Simulation summary

formula; symmetry; system; method; result
SnSi2O6; C2; -1.5% biaxial strain in the (001) plane; GGA-PBEsol; "longest distance from O to its first shell of neighbours 1.648 Å; strain normal to the (001) plane 0.623 %"
Li2NbOsO6; R-3; -; GGA-PBEsol; volume 10 Å³ per atom